## Mg2SeTe (Pmn21), Pm order with 50% unlike pairs
HSE06 results
volume: 29.7 Å^3/atom